Calculated properties

HISS run on diamond cubic silicon, (Te_Si + Te_Si) complex, total magnetic moment 0 μB for q = +2 and 1 μB for q = +1 (remark: it has rearranged away from the named sites; such values missed their lab check) finished: reorganisation energy λ for q = +2, starting at the q = +1 equilibrium geometry = 0.03 eV, Huang–Rhys factor in charge state +2, starting from the geometry of charge state +1 = 2.2, ħω_eff, charge state q = +2, along the +2/+1 configuration coordinate = 16 meV, reorganisation energy λ for q = +1, starting at the q = +2 equilibrium geometry = 0.03 eV, Huang–Rhys factor in charge state +1, starting from the geometry of charge state +2 = 2.0, ħω_eff, charge state q = +1, along the +2/+1 configuration coordinate = 15 meV